RPBE predicts that Sn_Rh at the Σ3 (112)[1-10] STGB in CsCl-type RhAl (one solute atom per 0.87 nm²) (remark: not checked against measurements) has an E_seg at the most stable segregation site, relative to a substitutional site in bulk RhAl (negative if bound) of -1.59 eV.